Calculated properties

HSE run on La8As3PSe4 (R-3m), Br substituting for Se (site 1 of 2), 1 in 8 finished: DOS within ~0.4 eV of EF = 0.358 states/eV per atom